Formula, Space group, Method, Result
Mg3RhPt2, P-3m1, DFT (r2SCAN), nearest neighbours (Mg–Pt) 2.67 Å; nearest neighbours (Mg–Rh) 2.67 Å
Y2Cu3Al5, Ibam, DFT (r2SCAN), nearest neighbours (Cu–Al) 2.37 Å; nearest neighbours (Y–Al) 3.02 Å
AgAu14Ge, Amm2, DFT (r2SCAN), nearest neighbours (Au–Ge) 2.87 Å; nearest neighbours (Ag–Au) 2.89 Å; nearest neighbours (Au–Au) 2.90 Å
Mg5RhAu2, Pbam, DFT (r2SCAN), nearest neighbours (Mg–Rh) 2.66 Å; nearest neighbours (Mg–Au) 2.79 Å
La5Rh2Ag, I4/mcm, DFT (r2SCAN), nearest neighbours (La–Rh) 2.95 Å; nearest neighbours (La–Ag) 3.43 Å
YHfRh2, P4/mmm, DFT (r2SCAN), nearest neighbours (Hf–Rh) 2.78 Å; nearest neighbours (Y–Rh) 3.03 Å
In5Sn4Bi, P4/mmm, DFT (r2SCAN), nearest neighbours (In–Sn) 3.28 Å; nearest neighbours (In–Bi) 3.42 Å
Cu10Zn, C2/m, DFT (r2SCAN), nearest neighbours (Cu–Cu) 2.52 Å; nearest neighbours (Cu–Zn) 2.55 Å
CaGaGe, Imm2, DFT (r2SCAN), nearest neighbours (Ga–Ge) 2.46 Å; nearest neighbours (Ca–Ga) 3.06 Å
Mg2IrAg2, I4/mmm, DFT (r2SCAN), nearest neighbours (Mg–Ir) 2.67 Å; nearest neighbours (Mg–Ag) 2.84 Å
ScFeRhSi2, I-4m2, DFT (r2SCAN), nearest neighbours (Fe–Si) 2.31 Å; nearest neighbours (Rh–Si) 2.31 Å; nearest neighbours (Sc–Si) 3.02 Å
C12H11Br4NO2, P2_1, r²SCAN+rVV10, nearest neighbours (C–H) 1.09 Å; nearest neighbours (C–N) 1.16 Å; nearest neighbours (C–O) 1.42 Å; nearest neighbours (C–C) 1.44 Å; nearest neighbours (C–Br) 1.91 Å